According to DFT-PBEsol, a (111) film of Mo (about 10 Å thick, with Ag for the outermost Mo) has a mean distance to the nearest neighbour of 2.626 Å, a height between the outermost atoms of 9.284 Å and a distance from a replaced site to the nearest atom of the rest of the film of 2.800 Å.
According to DFT-PBEsol, a film with its surfaces parallel to the (100) planes of Ge1 Si1 W1 (about 8 Å thick, with Ta for the outermost Ge) has a mean distance to the nearest neighbour of 2.589 Å, a height between the outermost atoms of 6.834 Å and a distance from a replaced site to the nearest atom of the rest of the film of 2.642 Å.
According to DFT-PBEsol, sphalerite-type CdSe(110) surface (12.9 Å film) has a mean distance to the nearest neighbour of 2.600 Å, a distance between the film's outermost nuclei of 11.19 Å and a shortest distance between two atoms of 2.579 Å.
At the DFT-PBEsol level, Co1 Fe2(010) surface (Fmmm) (6.0 Å film) shows a mean distance to the nearest neighbour of 2.391 Å, a distance between the film's outermost nuclei of 3.969 Å and a shortest distance between two atoms of 2.355 Å.
At the DFT-PBEsol level, the (100) surface of Ga2Al3P2As3 (Imm2) (7.9 Å film) shows a mean distance to the nearest neighbour of 2.388 Å, a distance between the film's outermost nuclei of 6.557 Å and a shortest distance between two atoms of 2.325 Å.
According to DFT-PBE, Au1 Co1 Si2(100) surface (Pmn21) (10.5 Å film) has a mean distance to the nearest neighbour of 2.303 Å, a distance between the film's outermost nuclei of 9.342 Å and a shortest distance between two atoms of 2.177 Å.
At the DFT-PBEsol level, Bi2 La1(110) surface (Cmce) (6.9 Å film) shows a mean distance to the nearest neighbour of 3.217 Å, a distance between the film's outermost nuclei of 6.187 Å and a shortest distance between two atoms of 3.085 Å.
According to DFT (LDA), the (110) surface of TiMoSi4 (F222) (8.0 Å film) has a mean distance to the nearest neighbour of 2.464 Å, a distance between the film's outermost nuclei of 7.224 Å and a shortest distance between two atoms of 2.415 Å.